Simulation summary

NbWPd2Si2 (P21/m), (010) surface, 3.7 Å film by DFT (r2SCAN) => work function 4.7 eV
Na2H6PtO6 (P-3), sheet, 2 layers by rVV10 => ionization energy 4.9 eV
orthorhombic Au2In (#36), (100) face, 4.4 Å film by hybrid DFT (HSE06) (remark: doubtful: the cells may differ in a second way, such as a distortion that only some of them made, so their differences needn't come from the stated change) => work function 4.3 eV
tetragonal Ba2NiO4 (#139), point defect K_{Ba}, 25% K by hybrid DFT (HSE06) (remark: doubtful: the cell isn't fully relaxed) => density of states within about 0.4 eV of the Fermi level 0.064 states/eV per atom, spin polarisation near the Fermi level 66.68 %, net spin moment of the cell 3 μB, largest spin moment on one atom 1.071 μB
PdCuSn4 (Fmmm), Ag substituting for Cu, 1 in 4 by DFT (r2SCAN) (remark: doubtful: it includes the strain energy of another functional's geometry) => substitution energy -0.1 eV
ZrRuIr2 (P4/mmm) by DFT (r2SCAN) => volume 15 Å³/atom
monoclinic Ag3PtAlGa (#6) by DFT (PBEsol) => volume 16 Å³/atom
β-calcium nitride by DFT (r2SCAN) => energy of formation -0.9 eV/atom; vs measured: Ca3N2 (Ia-3): formation enthalpy -103.2 kcal/mol
monoclinic Hf4Ni4Si5Ge3 (#8) by DFT (PBEsol) => theoretical band gap 0.0 eV
BaInGa2Ge (C2), (100) surface, 7.2 Å film by DFT (PBEsol) => surface energy 0.6 J/m2
Ge3Si2C (P3m1) by DFT (PBEsol) => density of states within about 0.2 eV of the Fermi level 0.140 states/eV per atom
orthorhombic SrLaAuSTe2 (#63), (010) face, 21.6 Å film by TM => electron affinity 2.9 eV
matlockite-type bismuth chloride oxide, two-dimensional crystal, 1 layer by PBE0@PBE => theoretical band gap 4.5 eV; vs measured: bulk BiOCl (P4/nmm): band gap 3.4 eV
cubic Ba2CrNbO6 (#225), point defect Va_{Ba}⁰, 40-atom cell, from the pure elements by DFT (PBEsol) (remark: not the ground state) => defect formation energy 6.2 eV
Sr2Ni6Sn (C2/m) by DFT (r2SCAN) => bulk modulus 83 GPa
LaAg2Al2 (Cmme), Pt substituting for Ag (4-fold site), 1 in 12 by hybrid DFT (HSE06) => density of states within about 0.4 eV of the Fermi level 0.487 states/eV per atom
tetragonal TaIr3Al2 (#123), point defect In_{Al}, 1 in 8 by hybrid DFT (HSE06) => density of states within about 0.4 eV of the Fermi level 0.262 states/eV per atom
BaAgInP2 (C2/m) by r2SCAN+D4 => volume 26 Å³/atom
cubic Ca8Rh (#225), (111) face, 6.4 Å film by r2SCAN+SOC (remark: doubtful) => density of states within about 0.2 eV of the Fermi level 0.863 states/eV per atom
Y4Ru3Ni (I4/mmm), (100) surface, 4.7 Å film by hybrid DFT (HSE06) => density of states within about 0.2 eV of the Fermi level 0.698 states/eV per atom
tetragonal TaWN (#129), point defect Nb_{Ta}, 1 in 8 by hybrid DFT (HSE06) => density of states within about 0.4 eV of the Fermi level 0.209 states/eV per atom
Sr2CeIrO6 (P21/c), (010) surface, 5.8 Å film by DFT (PBEsol) => surface energy 1.2 J/m2
tetragonal Ni2B (dinickel boride) (#140) by DFT (LDA) => density of states within about 0.4 eV of the Fermi level 0.652 states/eV per atom
hexagonal Sc3FeIn3Ge2 (#189), (10-10) face, 18.3 Å film by hybrid DFT (HSE06) => density of states within about 0.2 eV of the Fermi level 0.300 states/eV per atom